Crystal & Space group & System & Method & Remark & Result \\
\hline
PdCu & Pm-3m & under uniaxial tension along [100], all other stress components relaxed & PBEsol & past the first instability in r2SCAN & true tensile stress (at 5% tensile strain) 1.48 GPa; true tensile stress (at 6.2% tensile strain) 1.55 GPa; true tensile stress (at 6.8% tensile strain) 1.58 GPa; true tensile stress (at 7.5% tensile strain) 1.54 GPa; true tensile stress (at 10% tensile strain) 0.94 GPa \\
clean Pt(111) single-crystal surface & - & ordered monolayer of the phosphonic acid C11H25O3P (R-PO(OH)2 → RPO3H* + ½ H2, R = undecyl), surface density 5 molecules per nm², 1 in each cell & r2SCAN+rVV10 on rev-vdW-DF2 geometries & not checked against measurements & work function of the uncoated surface 5.84 eV \\
a-Ga-Zn-O (cation ratio Ga:Zn = 2:1) & - & Ga atom (neighbours O at 1.79, 1.83 and 1.89 Å; H at 1.66 Å; nearest metal Zn at 3.05 Å; 1.66 Å from the defect) at an O vacancy holding one H (charge 0; as H on metal; the missing O was bonded to 3 Ga; nearest metals Ga at 1.7 Å, Ga at 2.0 Å, Ga at 2.0 Å, Zn at 3.5 Å and Ga at 3.5 Å) & r²SCAN & a learned potential made the glass; this form is never the stable one in HSE06 & net s spin on the atom (in its PAW sphere) 0.028 electrons; net p spin on the atom (in its PAW sphere) 0.049 electrons; net d spin on the atom (in its PAW sphere) 0.011 electrons \\
gas-phase MoO2F2 + HN(CH3)2 ⟶ MoO2(N(CH3)2)F + HF & - & - & ωB97X-D3(BJ) & - & Mo-N distance (new bond in the first product) 1.90 Å; Mo-N Mayer bond order (new bond in the first product) 1.02; Hirshfeld charge on the Mo in the first product 0.97 e; H-F distance (new bond in the second product) 0.93 Å; H-F Mayer bond order (new bond in the second product) 0.97 \\
aqueous Si-N scission with H2F3⁻ as the etching species (Si(CH3)2(NH2)-NHSiH3 cluster for SiCN) & - & 3 additional explicit water molecules, 1 M etchant, associative mechanism & r2SCAN-D4/SMD//B3LYP-D4 & this method missed its lab check; probably overstates the barrier, as another protonated group would leave first; ωB97M-V's Si-N barriers are far below those from measured etch rates & Gibbs energy barrier at 25 °C (largest rise from the reactants or any minimum reached first) 43.4 kJ/mol; log10 of the Eyring rate per bond in s⁻¹ (25 °C, 1 mol/L of etchant) 5.2 \\
surface-hydroxylated m-HfO2(001) (7.6 OH_br/nm²) & - & O atom (bonded to N, and to Hf of the surface) of intact adsorbed N2O, at a coverage of 0.95/nm² & r2SCAN ΔSCF on r2SCAN+rVV10 geometries & not checked against measurements & initial-state part of the O 1s shift (relative to O bonded to N in gaseous N2O) 0.82 eV \\
diffusion of the pair of substitutional Mn and a vacancy on Si sites along the (110) twin boundary in MnP-type NiSi & - & - & RPBE & not checked against measurements; a path might leave an antisite behind & migration barrier (along [001]) 1.27 eV; migration barrier (along [1-10]) 1.27 eV; migration barrier in the easiest direction minus the bulk's 0.11 eV; migration barrier in the easiest direction minus the bulk's, plus the segregation energy -1.18 eV \\
surface-hydroxylated m-ZrO2(-111) (4.5 OH_br/nm²) & - & O atom (bonded to C; accepting an H bond from O) of intact adsorbed CoCp(CO)2, at a coverage of 0.75/nm² & r2SCAN+rVV10 & - & bond length O-C 1.15 Å; hydrogen-bond length from H to its acceptor (accepted from O) 1.94 Å; height above the adsorbate-free surface's top heavy atom 1.2 Å \\
titanium carbide & Fm-3m & interstitial Ga diffusion & r²SCAN & - & Bader charge of Ga (at the transition state) 0.70 e; magnetic moment of Ga (at the transition state) 0 μB; relaxation volume (at the transition state) 21.5 Å³; shortest Ga-C distance (at the transition state) 1.80 Å; shortest Ga-Ti distance (at the transition state) 2.13 Å \\
Si(111):F with one F per top Si & - & etch step (*Si)3Si• + PF5(g) → (*Si)3SiF + PF4(g) (the dangling bond taking F from PF5), cell area 1.15 nm² & transition-state theory on rev-vdW-DF2//r2SCAN+rVV10 & r2SCAN+rVV10 missed its lab check on barriers; semilocal DFT tends to lower or remove radicals' barriers & log10 of the rate constant of crossing the barrier in s⁻¹ (from the adsorbed state, 25 °C) 0.0; log10 of the rate constant of crossing the barrier in s⁻¹ (from the adsorbed state, 250 °C) 5.1 \\
diffusion of the pair of substitutional S and a vacancy on Al sites in bulk CsCl-type RuAl & - & - & r²SCAN & not checked against measurements; the defect's lowest form includes an antisite, and might come apart; not relaxed in its magnetic state & migration barrier 3.42 eV \\
amorphous In-Ga-Zn oxide (In:Ga:Zn = 3:2:1) & - & O atom (bonded to 3 In and 1 Ga; 2.69 Å from the defect) at an O vacancy holding one H (charge -1; as H on metal; the missing O was bonded to 2 In and 1 Ga; nearest metals In at 1.9 Å, In at 2.1 Å, Ga at 2.4 Å, Ga at 3.3 Å and Ga at 3.4 Å) & r²SCAN & not checked against measurements; a learned potential made the glass; it may ionize in a larger cell; metals trap two of the electrons, and in HSE06 such forms are almost never as stable as charge +1; without the cell's charged background, about 0.2 eV higher per unit of positive charge; with the core hole its sign may differ & initial-state O 1s binding-energy shift (relative to its element's mean in the defect-free film) -0.32 eV; initial-state O 1s binding-energy shift (relative to the same atom without the defect) -0.08 eV \\
amorphous SiO2 carrying 2.1 O-bound trimethylsilyl groups and 2.1 OH on each square nanometer & - & etch step (*O)3Si(OH) + HF(g) + HF(g) → (*O)2SiF(OH) + *OH + HF(g) (HF breaking the Si-O back bond, with a second HF as the proton's relay), reacting Si initially has O nearest neighbors at 1.60, 1.61, 1.62 and 1.65 Å and loses its bond to the one at 1.60 Å, 1.45 nm² cell & HSE06-D3(BJ)//r2SCAN+rVV10 with a CCSD(T) cluster correction & r2SCAN+rVV10 missed its lab check on barriers; a higher saddle may lie on the way; one patch of a glass that a learned potential made; one site of one small amorphous model & activation barrier (from the adsorbed state) 1.67 eV; transition-state energy (relative to the separated reactants) 0.73 eV; reverse barrier (from the adsorbed products) 0.51 eV \\
Ge(111) surface with each outermost Ge atom capped by one H atom & - & C atom (in C6H18HfN3; bonded to 3 H and N; one of 6 alike) of the adsorbed product of the step Ge-H* + Hf(NMe2)4 → Ge-Hf(NMe2)3* + HNMe2, at a coverage of 0.80/nm² & PBEsol ΔSCF on r2SCAN+rVV10 geometries & its lab check passed, but had no case like this; the product may have lower forms & core-level C 1s binding energy (from the vacuum level of the adsorbate-free surface, calibrated to one measured line) 290.74 eV \\
the reaction MoO2(acac)2* → MoO(acac)2* + O* on Mo(110) precovered with 9.1 O per nm² & - & 1.75 nm² cell, acac: acetylacetonate & r2SCAN+rVV10//rev-vdW-DF2 & the same calculation in rev-vdW-DF2 missed its lab check on clean surfaces' barriers; the saddle is mainly another motion than the bond's breaking & activation barrier from the adsorbed reactant 0.46 eV; energy of the transition state relative to the gas-phase reactant -5.27 eV \\
Zn-substituted GaP (F-43m, 1.56% Zn occupancy on the Ga site, 3.9×10²⁰ cm⁻³) & - & periodic dopants in the neutral charge state, lattice vectors of the r2SCAN-relaxed undoped host, spin-orbit effects omitted & r²SCAN & not checked against measurements & shift of the valence band edge on doping (aligned at the host's cores) 0.057 eV; spectral weight kept by the valence band edge 96 %; share of the valence band edge on Zn 1.6 %; shift of the conduction band edge on doping (aligned at the host's cores) 0.031 eV; spectral weight kept by the conduction band edge 99 %; share of the conduction band edge on Zn 0.4 % \\